r²SCAN gives CaSiTeO6 (P-31c) a 3p-projected electron count per Si site in the occupied bands of 0.8, a barycentre of the filled part of the Si 3p band referenced to the valence band edge Ev of -4.36 eV, a 5s-projected electron count per Te site in the occupied bands of 0.7, a barycentre of the filled part of the Te 5s band referenced to the valence band edge Ev of -9.20 eV, a 5p-projected electron count per Te site in the occupied bands of 1.3 and a barycentre of the filled part of the Te 5p band referenced to the valence band edge Ev of -5.00 eV.

r²SCAN predicts that monoclinic PdPt8Cu2 (C2/m, No. 12) has a maximum ρλ over the transport axes of 13.2 ×10⁻¹⁶ Ω m².

r²SCAN predicts that Hf3Tc2In (P4/mmm) has a Vzz at the Tc nucleus of 5.47 ×10²¹ V/m², an asymmetry parameter of the electric field gradient at Tc of 0.00, an unsigned quadrupole coupling constant (QCC) of Tc of 17.0 MHz, a highest NQR transition frequency for Tc of 2.84 MHz, a Vzz at the In nucleus of -2.45 ×10²¹ V/m² and an asymmetry parameter of the electric field gradient at In of 0.00.

HSE06 predicts that orthorhombic Ba2TaO3N (Cmcm, No. 63) has a calculated band gap Eg of 1.98 eV.

r²SCAN predicts that orthorhombic Ba6Si5N2 (Pmmn, No. 59) has a Vzz at the N nucleus of 1.72 ×10²¹ V/m², an asymmetry parameter of the electric field gradient at N of 0.60, an unsigned quadrupole coupling constant (QCC) of N of 0.849 MHz and a highest NQR transition frequency for N of 0.764 MHz.

r²SCAN predicts that La4Ge2C (Cmce) has an Im ε_inter at ħω = 0.5 eV of 18, an Im ε_inter at ħω = 0.75 eV of 18, an Im ε_inter at ħω = 1 eV of 21, an Im ε_inter at ħω = 1.25 eV of 19, an Im ε_inter at ħω = 1.5 eV of 16 and an Im ε_inter at ħω = 2 eV of 14.

r2SCAN+rVV10 gives orthorhombic La6MnSb15 (Imm2, No. 44) a 5d-projected electron count per La site in the occupied bands of 2.1, an EF-referenced center of mass of the occupied La 5d partial DOS of -2.39 eV, a 4f-projected electron count per La site in the occupied bands of 0.2, an EF-referenced center of mass of the occupied La 4f partial DOS of -1.39 eV, a 3d-projected electron count per Mn site in the occupied bands of 5.6 and an EF-referenced center of mass of the occupied Mn 3d partial DOS of -3.37 eV.

HSE06 predicts that orthorhombic Y3BS6 (Cmc21, No. 36) has a calculated band gap Eg of 2.88 eV.

r²SCAN gives monoclinic Ag3US4 (P2/c, No. 13) a nearest-neighbour U–S distance of 2.58 Å and a nearest-neighbour Ag–S distance of 2.64 Å.

r²SCAN predicts that monoclinic Li3Cr2PuSe6 (C2/m, No. 12) has a net magnetic moment μ of 0.92 μ_B/atom.

r²SCAN gives SrPd4P2 (Cmmm) a CIELAB lightness L* of 76, an a* of 1, a CIE 1976 b* coordinate of 6 and a chroma in the CIE L*a*b* colour space of 6.

r²SCAN gives monoclinic Rh2SnSb (P21/m, No. 11) an interband ε2 averaged over 800–2500 nm of 20.

r²SCAN predicts that tetragonal Ti3MoMn4 (P4/mmm, No. 123) has an atomic volume of 13.3 Å³ per atom.

r²SCAN gives MgNi2Al3 (P4/mmm) an ε′(633 nm) of -7.7 and an ε″(633 nm) of 15.

r2SCAN+rVV10 gives orthorhombic Ag2BiGeS4 (Pmn21, No. 31) (remark: elastically unstable) a stiffness matrix element C11 of 107 GPa, a stiffness matrix element C12 of 25.4 GPa, a stiffness matrix element C13 of 21.9 GPa, a stiffness matrix element C22 of 44.1 GPa, a stiffness matrix element C23 of 0.8 GPa and a stiffness matrix element C33 of 52.2 GPa.

r²SCAN gives orthorhombic BaSrGa3 (Cmcm, No. 63) an ε′(633 nm) of -1.4 and an ε″(633 nm) of 15.

r²SCAN predicts that Ba6NiAgAu2 (R3) has a nearest-neighbour Ba–Ni distance of 3.13 Å, a nearest-neighbour Ba–Au distance of 3.28 Å and a nearest-neighbour Ba–Ag distance of 3.39 Å.

r²SCAN gives TiTaAlC (P-6m2) an atomic volume of 14.0 Å³ per atom.

r2SCAN+U+rVV10 predicts that trigonal CsNiRhBr6 (P312, No. 149) has an energy above the hull (EAH) of 63 meV/atom and a ρ of 4.32 g cm⁻³.

r2SCAN+rVV10 shifted to the HSE06 gap predicts that triclinic Tl2HgPaBr6 (P1, No. 1) has a direct absorption onset at α = 1 μm⁻¹ of 4.29 eV, a calculated E_onset − Eg of 1.28 eV, a direct absorption onset at α = 10 μm⁻¹ of 5.09 eV, an α at 589 nm (direct transitions only) of 0.00 per μm and an ideal PCE at 0.5 μm absorber thickness (direct transitions only) of 1.0 %.

r2SCAN+rVV10 predicts that C9H15NOS (P-1) has a heat of formation of -0.15 eV per atom.

r2SCAN+rVV10 gives triclinic C14H18CoN12O8 (P-1, No. 2) an electron effective mass of 20.00 m₀.

r²SCAN predicts that Hf4MnNiP2 (Pm) has a DOS at the Fermi level (SOC included) of 0.41 per eV per atom and a cohesive energy with SOC of 5.72 eV per atom.

r²SCAN predicts that TiPtGa (P63/mmc) has a density of states at the Fermi energy of 0.43 per eV per atom.